Computed values

Calculations on LiTiPd₂ (Fm3̄m) with DFT-r2SCAN yield a formation energy of -0.5 eV per atom. With r2SCAN+rVV10, against HSE06's band edges, we obtain for an interstitial H atom in ordered Mg₀.₂Hg₀.₈Te (I4̄m2) a formation energy of interstitial H⁺ at the valence-band top of 1.02 eV. Calculations on Cs2SnF4 (Aea2) (no spin) with DFT-r2SCAN yield a density of 4.30 g/cm³ and a cohesive energy of 3.89 eV/atom. With a learned potential, on slabs that it relaxed and DFT didn't, we obtain for CsCuSnSe₃ (Cmcm) a mean surface energy of the equilibrium shape, from slabs that a learned potential relaxed and DFT didn't of 0.29 J/m², a share of the equilibrium shape on its main form of face, from slabs that a learned potential relaxed and DFT didn't of 47 %, a flatness of the equilibrium shape, from slabs that a learned potential relaxed and DFT didn't of 1.07, an elongation of the equilibrium shape, from slabs that a learned potential relaxed and DFT didn't of 1.29 and a sphericity of the equilibrium shape, from slabs that a learned potential relaxed and DFT didn't of 0.91. Calculations on the (111) surface of FePd12Pt3 (Im-3m) with DFT-r2SCAN yield a work function of 5.2 eV. Calculations on a neutral Al vacancy defect in Zr₂AlN MAX phase (Al-rich chemical potentials) with DFT-r2SCAN yield a formation energy of 3.1 eV. Calculations on Ti6V8O20(BO4)(PO4) (P1) with r2SCAN+U yield a magnetic moment of 0.0 μB per atom. With DFT-r2SCAN, we obtain for the (110) surface of Ru2Nb3O10 (P42/mnm) a surface energy of 1.2 J/m². With DFT-r2SCAN, we obtain for Ca3Hf5Zr2N10 (C2/m) a formation energy of -1.9 eV per atom. With DD-RSH-CAM with spin-orbit coupling, we obtain for spinel zinc gallate a calculated band gap of 5.8 eV. Calculations on Sc₆Se₅ (C2/m) with DFT-r2SCAN yield a density of 4.72 g/cm³, an energy above competing phases of 58 meV/atom, a cohesive energy of 4.96 eV/atom and a states at Fermi level of 0.56 per eV per atom. With r2SCAN+rVV10, we obtain for a neutral Cu vacancy defect in Ag₂CuNbTe₄ (P4̄2m) (Cu-rich chemical potentials) a formation energy of 1.0 eV. Calculations on Cs2LiGaAs2 (Ibam) (start: r²SCAN) with GW (G0W0 from r2SCAN) yield a calculated band gap of 2.1 eV. With r2SCAN+rVV10, we obtain for the (011) facet of OsSiTe (Pmn2₁) (remark: may be polar) a surface energy of 1.5 J/m². Calculations on AlAsSe (Pm) with r2SCAN+rVV10 yield a volume of 27 Å³ per atom. With DFT-r2SCAN, we obtain for β-tungsten (without spin polarization) a formation energy of 0.1 eV per atom. With DFT-HSE06, we obtain for vanadyl arsenate (P4₂/mbc) a calculated band gap of 3.9 eV. With r2SCAN+rVV10, we obtain for the (001) facet of Ba₂LaTh₂Sb₃S₂ (I4/mmm) a work function of 1.8 eV. Calculations on Ni₄₅IrTe₃₂ (Pm) with DFT-r2SCAN yield a density of 8.26 g/cm³, an energy above competing phases of 19 meV/atom, a cohesive energy of 3.86 eV/atom and a states at Fermi level of 0.63 per eV per atom. With DFT-HSE06, we obtain for CuMgSi₂O₆ (P2₁/c) a calculated least direct gap of 4.08 eV. With r2SCAN, against HSE06's band edges, we obtain for an interstitial F atom in Mg₅Zn₂O₇ (C2/m) a defect's donor level, below the conduction-band bottom of 2.24 eV, a defect's acceptor level, above the valence-band top of 2.37 eV and a defect's deepest level, from the nearer band edge of 2.24 eV. With r2SCANh, we obtain for Mg₂Nb₂O₇ (C2/m) a formation energy of -2.9 eV per atom. With DFT-PBEsol, we obtain for Nb2ReRuAu2 (Pmma) a shear modulus of 56 GPa and a Young's modulus of 156 GPa. Calculations on a neutral N vacancy defect in Sc₄InN₃ (P6₃/mmc) (N-rich chemical potentials) with DFT-r2SCAN yield a formation energy of 4.8 eV.